Computed values

## Nb_Ta defect 4.2 Å beneath the Si-terminated (10-12) surface of TaSi2
RPBE on rescaled rev-vdW-DF2 geometries results
remark: the same calculation in rev-vdW-DF2 missed its lab check on pure metals
energy to replace one tantalum atom with niobium using the elemental solids as reservoirs: -0.23 eV

## InAs (F-43m) with Ca on 6.25% of the In sites (1.1×10²¹ cm⁻³), periodic array of neutral dopants, at the undoped r2SCAN+rVV10 lattice, no spin-orbit coupling
LAK on r²SCAN geometries results
remark: not checked against measurements
cell volume times rms matrix element of the dopant potential between valence states separated by 0.73 Å⁻¹ and lying 0.26 eV from the band edge: 33 eV Å³

## hexagonal lanthanum(III) oxide, F-for-O substitution next to a vacancy on the O sublattice, charge -2, spin 3/2, on the O site with 6 La at a mean 2.73 Å and the O site with 4 La at a mean 2.39 Å, about Cs symmetry, nucleus: O with 4 La at 2.35 to 2.46 Å, 5.98 Å from the atom with the most spin
DD-PBE0 on HSE06 geometries results
remark: the ground state is unsure
¹⁷O A_iso: -2.58 MHz
anisotropic ¹⁷O hyperfine coupling constant b (A∥ = a + 2b): -0.26 MHz
e²qQ/h for ¹⁷O: -0.44 MHz
net spin within the atom's Voronoi cell: 0.008 electrons

## isolated Co adatom on Ta(110) whose top layer contains Zr at a fraction of 1/4
RPBE results
remark: not checked against measurements; functionals disagree on its spin; the added element's arrangement is assumed
surface migration energy by the hopping mechanism, easiest direction: 1.009 eV